Calculated properties

With r2SCAN, we obtain for Pd15WSe32 in #2 a maximum on-site magnetic moment of 1.40 μB, a volume magnetization μ0M of 0.00 T, a magnitude of the spin polarisation P at the Fermi energy of 0.00 % and an energy change from FM to the most stable non-FM ordering of -5 meV per magnetic atom.
Calculations on the (112) surface of MgSnSb2 in I-42d with r²SCAN+rVV10 yield a surface energy per unit area of 0.6 J m⁻².
With r2SCAN, we obtain for Mg3Ag6Ga in #99 a ρ_calc of 7.45 g/cm³, an energy above the lowest-energy combination of other phases of 33 meV per atom, an energy of cohesion of 2.63 eV per atom and a density of states at the Fermi level of 0.28 per eV per atom.
Calculations on SrMg6Zn3 in #12 with r²SCAN+rVV10 yield an average surface energy γ_avg of the Wulff particle of 0.927 J m⁻², an area fraction of the dominant facet family in the Wulff shape of 16 %, a Wulff shape flatness of 1.02, a crystal elongation from the Wulff construction of 1.03, a sphericity of the equilibrium crystal shape of 0.96 and a formation energy E_f of 5 nm NPs of 0.039 eV per atom.
Calculations on ThReB4 in #65 with r²SCAN+rVV10 yield an incompressibility of 249 GPa.
Calculations on CoAl31Bi16Sb16 in #5 with r²SCAN+rVV10 yield a net spin moment of 0.0 μB per atom.
Calculations on a (021) slab of Y2Ni9Ga in #65 with r2SCAN yield a surface energy per unit area of 2.0 J m⁻².
With r2SCAN, we obtain for a (010) slab of HfZnAl in #74 a work function Φ of 4.4 eV.
With HSE06, we obtain for CuHg2InSe4 in I-42m a computed minimum vertical gap between the valence and conduction bands of 0.29 eV, a computed E_gap with SO coupling of 0.19 eV, a ρ_calc of 6.86 g/cm³ and an energy above the lowest-energy combination of other phases of 4 meV per atom.
Calculations on substitutional Cu on the Zn site (CuZn) in Ag2ZnIn2S5 in #8 with r²SCAN, against HSE06's band edges yield a deepest defect transition level, from the nearer of the VBM and CBM of 0.52 eV, a defect acceptor level above the valence band edge of 0.73 eV, a classical carrier capture barrier ΔEb of 0.67 eV and an acceptor-related photoluminescence band maximum ħω_max of 0.59 eV.
Calculations on Pd8Ga2Te in #123 with r2SCAN yield a ρ_calc of 10.60 g/cm³, an energy above the lowest-energy combination of other phases of 17 meV per atom, an energy of cohesion of 4.15 eV per atom and a density of states at the Fermi level of 0.26 per eV per atom.
Calculations on Bi7MnGa16S32 in #79 with HSE06 yield a computed energy gap of 1.4 eV.